DFT results

At the PBEsol level, LuCo4Au [F-43m] shows a lowest optical phonon at the zone centre (negative if imaginary) of 108.3 cm⁻¹.

According to MACE-MPA-0 (machine-learned potential), Mg3TiRh4 [#123] has a lowest optical phonon at the zone centre (negative if imaginary) of 118.5 cm⁻¹.

At the PET-OMAD-S+D3(BJ) (machine-learned potential) level, BaBi2O4 [#12] shows a lowest optical phonon at the zone centre (negative if imaginary) of 43.44 cm⁻¹.

According to r2SCAN, Ta2Ti2GeSi [P4mm] has a lowest optical phonon at the zone centre (negative if imaginary) of 76.96 cm⁻¹.

According to PET-OMat-S (machine-learned potential), Ga5PAs3Sb [#44] has a lowest optical phonon at the zone centre (negative if imaginary) of 50.26 cm⁻¹.

According to HSEsol, Cu3Ir [#139] has a lowest optical phonon at the zone centre (negative if imaginary) of 145.9 cm⁻¹.

According to r2SCAN, K2TlVSe4 [#121] has a lowest optical phonon at the zone centre (negative if imaginary) of 41.93 cm⁻¹, a mean electronic relative permittivity of 5.776 and a long-wavelength refractive index (mean over directions) of 2.403.

According to r2SCAN, Sc2AgF8 [#12] has a lowest optical phonon at the zone centre (negative if imaginary) of 67.92 cm⁻¹.